Task: estimate the r2SCAN ΔSCF on r2SCAN+rVV10 geometries result for a surface Hf atom (bonded to 6 O, and to N of the adsorbate; 0.9 Å below the adsorbate-free surface's top heavy atom; one of 2 alike) beside the adsorbed product of the step SiH(NMe2)3 → SiH(NMe2)2* + NMe2* on HfO₂(1̄11) (monoclinic, clean surface) (at a coverage of 0.76/nm²) (remark: its lab check passed, but had no case like this; its calibration, in a metal, may not carry over; the product may have lower forms; less sure for a transition metal in a compound).
Answer: Hf 4f7/2 binding energy (referenced to the vacuum level of the adsorbate-free surface, calibrated to one measured line) 21.79 eV